Task: estimate the DFT (r2SCAN) result for Bi2ReO6 (Aea2).
Answer: unsigned on-site spin magnetic moment (Re, w/ SOC) 0.16 Bohr magnetons and total spin magnetic moment with spin-orbit coupling 0.42 μB per formula unit

Task: estimate the DFT (r2SCAN) result for orthorhombic ordered In$_{0.625}$Ga$_{0.375}$ (Cmmm, #65).
Answer: 5s-projected local density of states at the Fermi level per eV per indium atom 0.12, 5p-projected local density of states at the Fermi level per eV per indium atom 0.29, 4s-projected local density of states at the Fermi level per eV per gallium atom 0.11 and 4p-projected local density of states at the Fermi level per eV per gallium atom 0.27

Q: What does DFT (r2SCAN) give for Cu2Cr3TiSe8 (R-3m)?
A: The Drude plasma frequency is 2.02 eV, the root mean square (RMS) electron velocity on the Fermi surface is 3.19 ×10⁵ m/s, the resistivity–mean free path product (ρλ) is 40.4 ×10⁻¹⁶ Ω m², the minimum plasma frequency is 1.98 eV, the maximum Drude plasma frequency is 2.10 eV and the ρ × λ (best axis) is 35.9 ×10⁻¹⁶ Ω m².

Task: estimate the DFT (r2SCAN) result for monoclinic Ag$_2$S$_3$Si (C2/c, #15).
Answer: electron effective mass 0.23 m_e

Task: estimate the DFT (r2SCAN) result for tetragonal Ge$_2$MgSc$_2$ (P4/mbm, #127).
Answer: incompressibility 86 GPa

Q: What does DFT (r2SCAN) give for hexagonal LaPd$_4$Sn$_2$Sr (P$\bar{6}$m2, #187)?
A: The Drude plasma frequency is 5.19 eV, the root mean square (RMS) electron velocity on the Fermi surface is 6.70 ×10⁵ m/s, the resistivity–mean free path product (ρλ) is 13.2 ×10⁻¹⁶ Ω m², the minimum plasma frequency is 2.91 eV, the maximum Drude plasma frequency is 6.02 eV and the ρ × λ (best axis) is 10.3 ×10⁻¹⁶ Ω m².

Q: What does DFT (r2SCAN) give for trigonal K$_3$O$_8$P$_2$Y (P$\bar{3}$m1, #164)?
A: The electron effective mass for density of states calculations is 0.50 m_e, the electron effective density of states (Nc) at 300 K is 9e+18 cm⁻³, the E$_{CB2}$ − E$_{CB1}$ is 0.11 eV, the effective hole mass is 7.3 m_e, the valence band DOS mass is 15 m_e and the hole effective density of states (Nv) at 300 K is 1.4e+21 cm⁻³.

Q: What does DFT (r2SCAN) give for tetragonal BiPt$_{12}$Sn$_3$ (P4/mmm, #123)?
A: The number of 5d electrons per platinum atom in filled states is 9.1, the centroid of the occupied Pt 5d PDOS (E$_F$ = 0) is -3.56 eV, the number of 5s electrons per tin atom in filled states is 1.4, the centroid of the occupied Sn 5s PDOS (E$_F$ = 0) is -8.55 eV, the number of 5p electrons per tin atom in filled states is 2.5 and the centroid of the occupied Sn 5p PDOS (E$_F$ = 0) is -5.65 eV.

Q: What does DFT (r2SCAN) give for tetragonal Cu$_2$HfNbSi$_4$ (P4mm, #99)?
A: The reflectivity (450 nm) is 51 %, the reflectivity (550 nm) is 52 %, the reflectivity (633 nm) is 60 % and the reflectivity (650 nm) is 59 %.

Q: What does r2SCAN+rVV10 give for monoclinic Br$_6$Cl$_2$PbSr$_3$ (C2/m, #12)?
A: The nearest-neighbour bond length d(Sr–Cl) is 2.91 Å and the nearest-neighbour bond length d(Pb–Br) is 3.01 Å.

Q: What does DFT (r2SCAN) give for orthorhombic IrMn$_3$ (Pmmn, #59)?
A: The real part of the dielectric function at 633 nm is 3.4 and the imaginary dielectric function ε$_2$(633 nm) is 23.

Task: estimate the DFT (r2SCAN) result for cubic CuMgNiY (F$\bar{4}$3m, #216).
Answer: real part of the dielectric function at 633 nm -8.3 and imaginary dielectric function ε$_2$(633 nm) 13